Simulation summary

Q: What does PBEsol on HSE06 geometries give for a native Ge interstitial (Geᵢ) in alpha-germanium (at the measured lattice, charge +1, spin 1/2, about Cs symmetry, nucleus: Ge with 4 Ge at 2.41 to 2.44 Å, 7.33 Å from the atom with the most spin) (remark: this charge is never the stable one)?
A: The N↑ − N↓ in the atom's Voronoi cell is 0.024 electrons.

Q: What does HSE06 give for interstitial Co in 4H-SiC (P63mc) (4H polytype, charge 0, spin 1/2, about Cs symmetry, nucleus: Si with 4 C at 1.81 to 1.89 Å, 3.79 Å from the atom with the most spin) (remark: this charge is never the stable one)?
A: The N↑ − N↓ in the atom's Voronoi cell is 0.005 electrons, the net s-electron spin within the atom's projector augmented-wave sphere is 0.003 electrons and the site-projected net spin of p character (PAW sphere) is 0.005 electrons.

Q: What does DD-PBE0 on HSE06 geometries give for O in an interstitial position next to a substitutional Au dopant (Oᵢ–Au_Si) in silicon-I (charge 0, spin 1/2, about Cs symmetry, nucleus: Au with 4 Si at 2.37 to 2.43 Å, part of the defect, 2.42 Å from the atom with the most spin)?
A: The N↑ − N↓ in the atom's Voronoi cell is 0.157 electrons.

Q: What does r²SCAN on HSE06 geometries give for H in an interstitial position next to a vacancy on the N sublattice (Hᵢ–V_N) in wurtzite gallium nitride (charge +1, spin 1/2, about Cs symmetry, nucleus: Ga with 4 N at 1.94 to 1.95 Å, 3.12 Å from the atom with the most spin, mean of 2 alike) (remark: this charge is never the stable one)?
A: The N↑ − N↓ in the atom's Voronoi cell is 0.008 electrons.

Q: What does PBEsol on HSE06 geometries give for Si-site Al (Al_Si) in disilicon dinitride oxide (Si₂N₂O) (Cmc2₁, no. 36) (charge 0, spin 1/2, about C1 symmetry, nucleus: Si with 1 O at 1.61 Å and 3 N at 1.71 to 1.76 Å, 1.76 Å from the atom with the most spin, mean of 2 alike)?
A: The N↑ − N↓ in the atom's Voronoi cell is -0.001 electrons.

Q: What does PBEsol on HSE06 geometries give for Ti in an interstitial position (Tiᵢ) in monoclinic hafnium oxide (P2₁/c, no. 14) (charge +1, spin 1/2, about Ci symmetry, nucleus: Ti with 6 O at 2.02 to 2.52 Å and 2 Hf at 2.51 Å, part of the defect and with the most spin)?
A: The N↑ − N↓ in the atom's Voronoi cell is 0.583 electrons.

Task: estimate the HSE06 result for an oxygen divacancy (V_O–V_O) in baddeleyite (zirconia) (charge +1, spin 1/2, on the O site with 4 Zr at a mean 2.21 Å and the O site with 3 Zr at a mean 2.09 Å, about C1 symmetry, nucleus: Zr with 6 O at 2.05 to 2.18 Å, 4.14 Å from the atom with the most spin).
Answer: N↑ − N↓ in the atom's Voronoi cell 0.178 electrons, net s-electron spin within the atom's projector augmented-wave sphere 0.013 electrons, site-projected net spin of p character (PAW sphere) 0.005 electrons, atomic d spin population ρ_d (PAW sphere) 0.053 electrons and f-orbital spin population in the atom's PAW sphere 0.001 electrons

Q: What does PBEsol on HSE06 geometries give for N-site O (O_N) in β-silicon nitride (charge -2, spin 1/2, on the N site with 3 Si at a mean 1.74 Å, about C1 symmetry, nucleus: Si with 1 O at 1.68 Å and 3 N at 1.79 to 1.83 Å, 2.92 Å from the atom with the most spin) (remark: this charge is never the stable one)?
A: The N↑ − N↓ in the atom's Voronoi cell is 0.161 electrons.